Computed values

compound	space group	case	method	specific surface energy [J/m2]
orthorhombic MnIrSi (101) surface	Pnma, No. 62	-	r2SCAN meta-GGA	1.90
Ca6Mg3Al	P21/m	(113) surface	r2SCAN meta-GGA	0.63
monoclinic K₅Ag₆TbCu₂F₃₂ (10-1) surface	C2, No. 5	-	r2SCAN meta-GGA	0.29
monoclinic LuYVMnC₃ (20-1) surface	Cm, No. 8	-	r2SCAN meta-GGA	2.09
orthorhombic Tl₂CdSe₂ (130) surface	Ibam, No. 72	-	r2SCAN+rVV10	0.35
alpha-manganese sulphate (021) surface	-	-	r2SCAN+U	0.65
orthorhombic nitrogen dioxide (NO₂)	Pnma, No. 62	(001) face	r2SCAN+rVV10	0.08
monoclinic Mg₄NiMn₃O₈ (010) surface	C2/m, No. 12	-	r2SCAN+U	2.24